r²SCAN predicts that the scandium zirconium nitride ScZrN [P6̄m2, no. 187] (+1.5% biaxial strain in the (11-20) plane) has a D(E) averaged from about 0.2 eV below to about 0.2 eV above E_F of 0.342 states/eV per atom, a strain energy per atom of 6.009 meV/atom and a mean in-plane stress (negative in compression) of 3.890 GPa.

r2SCAN+D3(BJ)+SOC predicts that the niobium titanium nitride NbTiN₂ [Pmc2₁, no. 26] (on the lattice of NbMoN2) has a D(E) averaged from about 0.2 eV below to about 0.2 eV above E_F of 0.596 states/eV per atom.

AM05 predicts that Cd₃Mg₂SeTe₄ [I4̄m2, no. 119] (at 4 GPa) has a calculated minimum vertical band gap of 1.297 eV.

PBEsol predicts that NbMo intermetallic [C2/m, no. 12] has a D(E) averaged from about 0.2 eV below to about 0.2 eV above E_F of 0.630 states/eV per atom, a G_H of 85.65 GPa, a polycrystalline Young's modulus (Hill) of 228.7 GPa, an intraband plasma frequency ω_p (isotropic average) of 7.454 eV, an orientation-averaged ρλ product of 7.081 10⁻¹⁶ Ω m² and a Poisson's ratio (Voigt–Reuss–Hill average) of 0.335.